Calculated properties

At the DFT-PBEsol level, PdPtSe₄ in P2₁/c (superlattice with a 1 + 1 repeat) shows a V/N of 19.3 Å^3/atom.
According to PET-MAD-S 1.6 (machine-learned potential), ordered In₂Te₀.₅S₀.₅ in Cm (superlattice with a 1 + 1 repeat) has a V/N of 28.0 Å^3/atom.
According to SCAN, rhombohedral perovskite KNbO₃ has an average electron effective mass of 0.95 mₑ.
At the PET-OMat-S (machine-learned potential) level, Zn2C3 in C2/m (remark: doubtful) shows a formation enthalpy of 0.55 eV per atom.